Cs2Pb2Cl3I3 (P-4m2) by r²SCAN+rVV10 -> calculated band gap 1.94 eV